Calculated properties

Hf5In2 intermetallic, (100)-oriented film, approximately 13 Å thick, {211} in cubic notation, with zirconium replacing the outermost hafnium; PBEsol; work function Φ 3.7 eV
(100) Sc4CNO2 surface (I4/mmm, no. 139), 11.2 Å slab; HISS (remark: doubtful); work function Φ 1.8 eV
Y3Pt2Ni, (110) film, about 12 Å thick ({110} on the underlying cubic axes); r2SCAN; work function Φ 3.3 eV
YMnFeGe2 (I-4m2), (100) surface, 7.8 Å film; MS-B86bl; work function Φ 3.9 eV
Sr3PdCu (P21/m), (010) surface, 8.3 Å film; r2SCAN; work function Φ 2.6 eV
Hf2Ni intermetallic (I4/mcm, no. 140), (101)-oriented surface, 10.0 Å slab; TM; work function Φ 3.7 eV
V3Mo (Fm-3m), (110) surface, 4.2 Å film; HISS; work function Φ 4.6 eV
TiMo4 intermetallic (R-3m, no. 166), (0001)-oriented surface, 13.6 Å slab; HSE06; work function Φ 3.9 eV
Mg3Sc4Al intermetallic (P4/mmm, no. 123), (110)-oriented surface, 9.9 Å slab; vdW-DF2; work function Φ 4.0 eV
indium vanadium selenide (InVSe2) (P-6m2, no. 187), (11-20)-oriented surface, 9.8 Å slab; PBEsol; work function Φ 4.5 eV
Mg2YNi, (001) film, about 12 Å thick (on the ordered crystal's own axes), with In for the outermost Mg; HSE06; work function Φ 4.0 eV
La8PtAu2 intermetallic (C2/m, no. 12), (110)-oriented surface, 10.0 Å slab; HSE06; work function Φ 2.7 eV
IrNiSn4 intermetallic (P4/mmm, no. 123), (101)-oriented surface, 10.9 Å slab; PBEsol; work function Φ 4.3 eV
SrPtGa3 intermetallic (I4mm, no. 107), (100)-oriented surface, 6.5 Å slab; PBEsol; work function Φ 3.8 eV
Zr2Co2Cu intermetallic (P4/mbm, no. 127), (100)-oriented surface, 13.2 Å slab; optB88-vdW; work function Φ 3.3 eV
tantalum niobium arsenide (TaNb2As) (I-4, no. 82), (100)-oriented surface, 10.3 Å slab; BEEF-vdW; work function Φ 4.1 eV
W4NbS5Se5 (Cm, no. 8), two-dimensional (2D) nanosheet, 2L; TM (remark: doubtful); work function Φ 5.5 eV
iridium bismuth oxide (IrBiO4) (P2_1/c, no. 14), (001)-oriented surface, 7.3 Å slab; r2SCAN; work function Φ 5.3 eV
PuSb (plutonium antimonide) (Fm-3m, no. 225), (001)-oriented surface, 12.3 Å slab; optB86b-vdW; work function Φ 4.3 eV
RhPd4Ni4 intermetallic (I4/mmm, no. 139), (100)-oriented surface, 7.9 Å slab; PBEsol; work function Φ 4.8 eV
Y5PtZn4 intermetallic (P4/mmm, no. 123), (101)-oriented surface, 3.5 Å slab; HSE06; work function Φ 3.5 eV
TaNbVW intermetallic (F-43m, no. 216), (110)-oriented surface, 11.2 Å slab; r2SCAN+SOC; work function Φ 4.7 eV
Pd3AuIn intermetallic (Cmcm, no. 63), (100)-oriented surface, 4.6 Å slab; HSE06; work function Φ 4.9 eV
strontium bismuth arsenide (SrBiAs) (Cmcm, no. 63), (001)-oriented surface, 8.7 Å slab; HSE06 (remark: doubtful: the cells may differ in a second way, such as a distortion that only some of them made, so their differences needn't come from the stated change); work function Φ 3.6 eV